DFT results

orthorhombic inverse perovskite Ca3SiO (Pnma), N substitutional on O by the study of a defect (r2SCAN, against HSE06's band edges) => defect's formation energy in mid-gap, under the growth that favours it -0.46 eV
ordered Ga0.5Al0.5Sb (R3m), Mg substitutional on Ga by the study of a defect (r2SCAN, against HSE06's band edges) => defect's formation energy in mid-gap, under the growth that favours it 0.38 eV, defect's formation energy in mid-gap on its cheapest site, under the growth that favours it 0.38 eV
Cu2ZnSnTe2Se2 (C2), H interstitial defect by the study of a defect (r2SCAN+rVV10, against HSE06's band edges) => defect's formation energy in mid-gap, under the growth that favours it 1.62 eV
γ-yttrium disilicate, Li interstitial defect by the study of a defect (r2SCAN, against HSE06's band edges, with one trapped carrier's self-interaction removed) => defect's formation energy in mid-gap, under the growth that favours it 0.02 eV, interstitial's formation energy in mid-gap, from its element -1.26 eV
zinc telluride (P6422), Ni interstitial defect by the study of a defect (r2SCAN+rVV10, against HSE06's band edges) => defect's formation energy in mid-gap, under the growth that favours it 1.02 eV, interstitial's formation energy in mid-gap, from its element 0.94 eV
AgMg2GaTe4 (I-42m), Li substitutional on Mg by the study of a defect (r2SCAN+rVV10, against HSE06's band edges, with one trapped carrier's self-interaction removed) => defect's formation energy in mid-gap, under the growth that favours it 0.06 eV
HgGa4Sb4Te (R3m), interstitial Ca by the study of a defect (r2SCAN, against HSE06's band edges) => defect's formation energy in mid-gap, under the growth that favours it 1.86 eV, interstitial's formation energy in mid-gap, from its element -1.57 eV
ordered GaSb0.25As0.75 (P-43m), native Ga interstitial by the study of a defect (r2SCAN+rVV10, against HSE06's band edges) => defect's formation energy in mid-gap, under the growth that favours it 2.15 eV, interstitial's formation energy in mid-gap, from its element 2.15 eV
Cd2OSe (I-42d), K interstitial defect by the study of a defect (r2SCAN, against HSE06's band edges) => defect's formation energy in mid-gap, under the growth that favours it 1.08 eV, interstitial's formation energy in mid-gap, from its element -0.45 eV
In2Se5 (C2/m), V on Se's site by the study of a defect (r2SCAN+rVV10, against HSE06's band edges) => defect's formation energy in mid-gap, under the growth that favours it 1.26 eV
In2AlP3 (I-4m2), Ca substitutional on In by the study of a defect (r2SCAN, against HSE06's band edges, with one trapped carrier's self-interaction removed) => defect's formation energy in mid-gap, under the growth that favours it 1.51 eV, defect's formation energy in mid-gap on its cheapest site, under the growth that favours it 1.51 eV
rutile tin dioxide (P42/mnm), F substitutional on O by the study of a defect (r2SCAN, against HSE06's band edges) => defect's formation energy in mid-gap, under the growth that favours it -1.00 eV
SrNb8O14 (Pbam), interstitial Na by the study of a defect (r2SCAN, against HSE06's band edges) => defect's formation energy in mid-gap, under the growth that favours it 1.12 eV, interstitial's formation energy in mid-gap, from its element -0.10 eV
BeSnAsP (Cc), Cd substitutional on Sn by the study of a defect (r2SCAN, against HSE06's band edges) => defect's formation energy in mid-gap, under the growth that favours it 0.92 eV
cinnabar-type HgSe (P3221), As on Se's site by the study of a defect (r2SCAN+rVV10, against HSE06's band edges) => defect's formation energy in mid-gap, under the growth that favours it 0.58 eV
monoclinic hafnium oxide (P21/c), As interstitial defect by the study of a defect (r2SCAN, against HSE06's band edges) => defect's formation energy in mid-gap, under the growth that favours it 5.17 eV, interstitial's formation energy in mid-gap, from its element 5.17 eV